DFT results

BGeNaO₄(100) [I-4], 4.8 Å film
functional: HSEsol+SOC
EA: 0.98 eV

AgInGeO4 [I-4], (100) surface, 5.4 Å film
functional: HSE06
calculated band gap: 2.27 eV

As₃STe₄Y₈ [R-3m]
functional: r2SCAN+SOC
density of states within about 0.4 eV of the Fermi energy: 0.366 states/eV per atom

GdKNaO₅Ta(100) [P4/nmm], 11.3 Å film
functional: PBEsol
EA: 1.10 eV

Ba₂CuN₂ [I4/mmm], Bᵢ⁰, 25-atom cell, from the pure elements
functional: vdW-DF3-opt1
remark: doubtful: it includes the strain energy of another functional's geometry
formation enthalpy: -2.50 eV

Al₂La₂Se(10-11) [R-3m], 14.9 Å film
functional: HSE06
work function φ: 2.68 eV

Sc2Cu4Ga3Al [P-4m2], Zn substituting for Cu (site 1 of 3), 1 in 16
functional: r²SCAN
ΔE_sub: -0.14 eV

ordered RhNiAs₀.₅P₀.₅ [P4mm], Rh_{As}⁰, 24-atom cell
functional: PBEsol
remark: doubtful: the average over energy may be far from the value at the Fermi level itself, and can even change the other way
density of states within about 0.4 eV of the Fermi energy: 0.709 states/eV per atom